Computed values

tetragonal MgCd<sub>4</sub>Se<sub>5</sub> in No. 82, antisite Cd on the Mg sublattice, in the growth that favours it most; r2SCAN+rVV10 with HSE06 band edges; defect formation energy at the valence band maximum (q = +2) 0.76 eV; defect formation energy at the valence band maximum (q = 0) -0.01 eV
Ba2Sc2(B2O5)(BO3)2 in C2/c, K on Ba's site; DD-RSH-CAM (remark: further charges may be stable); (0/−1) level relative to the valence band maximum 1.94 eV; (0/−1) level's depth below the conduction band minimum 5.71 eV